First-principles data

| Crystal | Space group | Case | Functional | Remark | Result |
|---|---|---|---|---|---|
| CoSc<sub>2</sub> | I4/mcm | - | SCAN+rVV10 | - | near-Fermi-level density of states (DOS, window half-width ≈ 0.4 eV) 1.071 states/eV per atom |
| BaAu₂InS₄ | I222 | - | PBEsol | - | near-Fermi-level density of states (DOS, window half-width ≈ 0.2 eV) 0.299 states/eV per atom; Hill shear modulus 13.20 GPa; Young's modulus E in the Hill approximation 36.06 GPa; ν<sub>VRH</sub> 0.366; polycrystalline longitudinal sound velocity 3.025 km s⁻¹; shear sound speed (polycrystalline) 1.389 km s⁻¹ |
| Cu<sub>3</sub>Mg<sub>2</sub>Ni | R-3m | - | HSE06 | - | compression modulus 96 GPa |
| Li<sub>2</sub>PtSc | P4/mmm | at 10 GPa | PBEsol+SOC | - | near-Fermi-level density of states (DOS, window half-width ≈ 0.2 eV) 0.589 states/eV per atom |
| CsAcSeTe | R3m | - | r2SCAN+D3(BJ) | doubtful: it includes the strain energy of another functional's geometry | formation energy -1.9 eV/atom |
| BaCaAsBr | R-3m | - | DSH | - | computed band gap E<sub>g</sub> 3.4 eV |
| BaIr2As2 | I4/mmm | - | r2SCAN | - | computed band gap E<sub>g</sub> 0.0 eV |
| AuBiK<sub>2</sub> | Cmcm | - | r2SCAN | - | highest zone-center phonon frequency of the computed cell 151.7 1/cm |
| KRbH2F4 | I422 | - | vdW-DF2 | - | effective mass of electrons 0.54 m0 |
| CaCo<sub>2</sub>La<sub>2</sub> | P2/m | - | LDA | - | near-Fermi-level density of states (DOS, window half-width ≈ 0.4 eV) 1.408 states/eV per atom |
| Ti₆CoCuRh₄ | I4/mmm | - | PBEsol | - | atomic volume 14 Å3/atom |
| CaCoFePSi | Imm2 | - | MACE-MPA-0 (machine-learned potential) | - | atomic volume 15 Å3/atom |
| Ag<sub>2</sub>CuSbSe<sub>4</sub> | I-4 | - | GAM | - | atomic volume 29 Å3/atom |
| Co<sub>3</sub>NiSc<sub>6</sub>Zn<sub>2</sub> | I4mm | - | PBEsol+SOC | - | near-Fermi-level density of states (DOS, window half-width ≈ 0.4 eV) 0.648 states/eV per atom; maximum local spin moment 0.434 μB; largest magnitude of the atomic orbital moment μ<sub>L</sub> 0.025 μB |
| BiBr<sub>5</sub>ClLi<sub>2</sub>Rb | P1 | - | PBEsol | - | effective mass of electrons 0.75 m0 |
| Rb2KTeH | P4/mmm | +1% uniaxial strain along [100] | SG4 | - | E<sub>strain</sub> 0.288 meV/atom; uniaxial stress (+ tensile, − compressive) 0.309 GPa |
| SrZn5 | P6/mmm | - | r2SCAN | - | formation energy -0.2 eV/atom |
| CoNi2 | I4/mmm | +1% biaxial strain in the (001) plane, other dimensions held | r2SCAN | - | lowest zone-centre optic mode frequency (negative when imaginary) 178.8 1/cm |
| P<sub>4</sub>Sc<sub>3</sub>Y | Pm-3m | - | r2SCAN | - | formation energy -1.7 eV/atom |
| BiIn | P4<sub>2</sub>/mnm | - | M06-2X | doubtful: the run may have ended in a false, metastable or unconverged electronic or spin state | computed min. direct gap 1.085 eV |
| CaTiZnGa | F-43m | on the lattice of CaScZnGa | LDA | - | net magnetic moment μ 0.1 Bohr magnetons per atom |
| C<sub>4</sub>NbZr<sub>3</sub> | Pmmm | - | MACE-MPA-0 (machine-learned potential) | - | formation energy -0.8 eV/atom |
| GeIn<sub>2</sub>Te<sub>4</sub> | R3m | - | r2SCAN+rVV10 | - | near-Fermi-level density of states (DOS, window half-width ≈ 0.2 eV) 0.188 states/eV per atom |
| As<sub>2</sub>In<sub>4</sub>NP | Cm | [001] axis strained uniaxially by +2% | MACE-MPA-0 (machine-learned potential) | - | atomic volume 25 Å3/atom |